DFT results

We ran SevenNet-0 (machine-learned potential) on Co₅Cu₂ (Immm) and found that its shear modulus (Hill average) is 53.53 GPa, its Young's modulus (Hill average) is 145.7 GPa, its Poisson's ratio (Hill average) is 0.361, its longitudinal speed of sound in a polycrystal is 5.219 km/s, its transverse speed of sound in a polycrystal is 2.434 km/s and its elastic Debye temperature is 366.1 K. When Cu₆Ni₅ (C2/m) is calculated with EAM (force field), the shear modulus (Hill average) is 71.83 GPa, the Young's modulus (Hill average) is 182.8 GPa, the Poisson's ratio (Hill average) is 0.272, the longitudinal speed of sound in a polycrystal is 5.067 km/s, the transverse speed of sound in a polycrystal is 2.835 km/s and the elastic Debye temperature is 417.5 K. We ran SevenNet-l3i5 (machine-learned potential) on Ca₃Mg₄ (I4/mmm) and found that its shear modulus (Hill average) is 8.96 GPa, its Young's modulus (Hill average) is 24.06 GPa, its elastic constant C11 is 28.74 GPa, its elastic constant C12 is 23.15 GPa, its elastic constant C13 is 23.15 GPa and its elastic constant C33 is 34.18 GPa. When AuBaGe₂ (Cmcm) is calculated with PET-MAD-S 1.6 (machine-learned potential), the shear modulus (Hill average) is 29.28 GPa, the Young's modulus (Hill average) is 75.54 GPa, the Poisson's ratio (Hill average) is 0.290, the longitudinal speed of sound in a polycrystal is 3.495 km/s, the transverse speed of sound in a polycrystal is 1.902 km/s and the elastic Debye temperature is 217.2 K. When Au₅CoCu₂Sc₈ (I4/mmm) is calculated with PET-OMat-S (machine-learned potential), the shear modulus (Hill average) is 30.93 GPa, the Young's modulus (Hill average) is 83.87 GPa, the highest zone-centre vibration of the computed cell is 250.1 cm⁻¹, the energy of mixing from Sc4Au3Cu and Sc4Co3Cu in the P4/mmm structure is 13.88 meV/atom, the Poisson's ratio (Hill average) is 0.356 and the longitudinal speed of sound in a polycrystal is 4.022 km/s. When Cd₂Cs₃RbSn₂Te₈ (P222) is calculated with PET-MAD-S 1.6+D3(BJ) (machine-learned potential), the shear modulus (Hill average) is 11.38 GPa, the Young's modulus (Hill average) is 28.59 GPa, the highest zone-centre vibration of the computed cell is 194.9 cm⁻¹, the energy of mixing from Rb2CdSnTe4 and Cs2CdSnTe4 in the I-42m structure is 2.118 meV/atom, the Poisson's ratio (Hill average) is 0.256 and the longitudinal speed of sound in a polycrystal is 2.542 km/s. We ran PET-OMAD-S (machine-learned potential) on Nb₅Ta₆ (C2/m) and found that its shear modulus (Hill average) is 21.58 GPa, its Young's modulus (Hill average) is 61.97 GPa, its Poisson's ratio (Hill average) is 0.436, its longitudinal speed of sound in a polycrystal is 3.788 km/s, its transverse speed of sound in a polycrystal is 1.275 km/s and its elastic Debye temperature is 165.9 K. We ran rVV10 on H₄Hf₄I₄Se₃Te (R3m) and found that its shear modulus (Hill average) is 22.07 GPa, its Young's modulus (Hill average) is 55.93 GPa, its elastic constant C11 is 125.4 GPa, its elastic constant C12 is 37.42 GPa, its elastic constant C13 is 10.66 GPa and its elastic constant C33 is 45.49 GPa. We ran PET-MAD-S 1.6 (machine-learned potential) on Ag₃LiLu₄Te₈ (P3̄m1) and found that its shear modulus (Hill average) is 18.22 GPa, its Young's modulus (Hill average) is 48.48 GPa, its elastic constant C11 is 84.75 GPa, its elastic constant C12 is 30.13 GPa, its elastic constant C13 is 33.09 GPa and its elastic constant C33 is 68.14 GPa. When LaAgAl4Ge2 (R-3m) is calculated with PET-OMat-S (machine-learned potential), the shear modulus (Hill average) is 27.69 GPa, the Young's modulus (Hill average) is 73.59 GPa, the elastic constant C11 is 117.2 GPa, the elastic constant C12 is 49.78 GPa, the elastic constant C13 is 50.03 GPa and the elastic constant C33 is 110.4 GPa. When Co₂Ir₅RhZr₈ (Cm) is calculated with SevenNet-l3i5 (machine-learned potential), the shear modulus (Hill average) is 26.07 GPa, the Young's modulus (Hill average) is 73.86 GPa, the highest zone-centre vibration of the computed cell is 209.1 cm⁻¹, the energy of mixing from Zr4Rh3Co and Zr4Ir3Co in the Pm structure is -7.730 meV/atom, the Poisson's ratio (Hill average) is 0.417 and the longitudinal speed of sound in a polycrystal is 4.085 km/s. When I₄K₂Pt (P4/mmm) is calculated with MACE-MPA-0+D3(BJ) (machine-learned potential), the shear modulus (Hill average) is 6.81 GPa, the Young's modulus (Hill average) is 16.84 GPa, the elastic constant C11 is 26.43 GPa, the elastic constant C12 is 3.57 GPa, the elastic constant C13 is 5.81 GPa and the elastic constant C33 is 14.93 GPa. We ran DFT-PBEsol on CuF₆Rh (P3̄1c) and found that its shear modulus (Hill average) is 31.72 GPa, its Young's modulus (Hill average) is 80.63 GPa, its elastic constant C11 is 88.22 GPa and its elastic constant C12 is 31.68 GPa. When HfZr3Mo2Ge4 (Amm2) is calculated with PET-OMat-S (machine-learned potential), the shear modulus (Hill average) is 92.27 GPa, the Young's modulus (Hill average) is 229.3 GPa, the highest zone-centre vibration of the computed cell is 284.8 cm⁻¹, the energy of mixing from Hf2MoGe2 and Zr2MoGe2 in the P4/mbm structure is 1.158 meV/atom, the Poisson's ratio (Hill average) is 0.243 and the longitudinal speed of sound in a polycrystal is 5.599 km/s. When Sb₃Sc₄Te (Cmmm) is calculated with PET-OMat-S (machine-learned potential), the shear modulus (Hill average) is 33.17 GPa, the Young's modulus (Hill average) is 85.00 GPa, the Poisson's ratio (Hill average) is 0.281, the longitudinal speed of sound in a polycrystal is 4.465 km/s, the transverse speed of sound in a polycrystal is 2.463 km/s and the elastic Debye temperature is 277.5 K. When Br₂S₂Zr (P1̄) is calculated with PET-OMAD-S+D3(BJ) (machine-learned potential), the shear modulus (Hill average) is 16.87 GPa, the Young's modulus (Hill average) is 42.12 GPa and the Poisson's ratio (Hill average) is 0.248. We ran DFT-PBEsol on CdZn2HgTe4 (I-4) and found that its shear modulus (Hill average) is 18.55 GPa, its Young's modulus (Hill average) is 49.03 GPa, its elastic constant C11 is 61.78 GPa, its elastic constant C12 is 38.45 GPa, its elastic constant C13 is 37.98 GPa and its elastic constant C33 is 60.27 GPa. We ran MACE-MPA-0 (machine-learned potential) on Ge₃O₁₂SiZn₄ (P1̄) and found that its shear modulus (Hill average) is 104.8 GPa, its Young's modulus (Hill average) is 267.6 GPa, its highest zone-centre vibration of the computed cell is 714.3 cm⁻¹, its energy of mixing from ZnGeO3 and ZnSiO3 in the Pnma structure is 3.771 meV/atom, its Poisson's ratio (Hill average) is 0.276 and its longitudinal speed of sound in a polycrystal is 7.416 km/s. When CoFe₂Mn₆ (Immm) is calculated with PET-OMat-S (machine-learned potential), the shear modulus (Hill average) is 71.37 GPa, the Young's modulus (Hill average) is 189.6 GPa, the highest zone-centre vibration of the computed cell is 277.8 cm⁻¹, the Poisson's ratio (Hill average) is 0.328, the longitudinal speed of sound in a polycrystal is 5.806 km/s and the transverse speed of sound in a polycrystal is 2.935 km/s. We ran PET-OMat-S (machine-learned potential) on BaCu₂In (R3̄m) and found that its shear modulus (Hill average) is 15.05 GPa, its Young's modulus (Hill average) is 40.55 GPa, its elastic constant C11 is 82.98 GPa, its elastic constant C12 is 49.12 GPa, its elastic constant C13 is 20.51 GPa and its elastic constant C33 is 64.54 GPa. When Al5PAsSb3 (Imm2) is calculated with PET-MAD-S 1.6 (machine-learned potential), the shear modulus (Hill average) is 34.14 GPa, the Young's modulus (Hill average) is 85.78 GPa, the Poisson's ratio (Hill average) is 0.256, the Vickers hardness (empirical estimate) is 5.156 GPa, the longitudinal speed of sound in a polycrystal is 5.207 km/s and the transverse speed of sound in a polycrystal is 2.981 km/s. We ran MACE-MPA-0 (machine-learned potential) on MgCd3Ta2Pd18 (I4mm) and found that its shear modulus (Hill average) is 58.00 GPa, its Young's modulus (Hill average) is 153.3 GPa, its highest zone-centre vibration of the computed cell is 229.8 cm⁻¹, its energy of mixing from Mg2TaPd9 and Cd2TaPd9 in the P4/mmm structure is 0.564 meV/atom, its Poisson's ratio (Hill average) is 0.322 and its longitudinal speed of sound in a polycrystal is 4.412 km/s. When BiCl₆CuTl (C2) is calculated with DFT-PBEsol, the shear modulus (Hill average) is 4.79 GPa, the Young's modulus (Hill average) is 12.93 GPa, the largest spin moment on one atom is 0.492 μB, the Poisson's ratio (Hill average) is 0.349, the longitudinal speed of sound in a polycrystal is 2.188 km/s and the transverse speed of sound in a polycrystal is 1.054 km/s. We ran MACE-MPA-0 (machine-learned potential) on CoGeIrO₆ (P3̄1m) and found that its shear modulus (Hill average) is 22.21 GPa, its Young's modulus (Hill average) is 62.56 GPa, its elastic constant C11 is 163.4 GPa, its elastic constant C12 is 93.59 GPa, its elastic constant C13 is 81.22 GPa and its elastic constant C33 is 184.8 GPa.